Calculated properties

GeV3OS4 (P-1) | r2SCAN+rVV10 | formation energy from the elements: -1.26 eV atom⁻¹